[PBEsol] DyCuSb₂(1 0 0) (space group P4/nmm), 4.3 Å film: work function = 3.85 eV
[HSE06] CdHg7S4Se4 (space group Pm), neutral S-on-Se antisite (site 1 of 4), 32-atom cell: theoretical widest DOS gap near the Fermi level E_F = 0.245 eV, theoretical energy gap between occupied and unoccupied states = 0.245 eV
[r²SCAN] Sc₂CrC₂ (space group C2/m): lattice parameter a = 10.23 angstrom, lattice parameter b = 4.697 angstrom, lattice parameter c = 6.230 angstrom, ρ_calc = 4.122 g/cm³, average nearest-neighbour interatomic distance = 2.008 angstrom, ∠(a, c) of the conventional cell = 116.7 degrees
[TM] Y₃Ir(1 0 0) (space group Pnma), 10.7 Å film: work function = 3.17 eV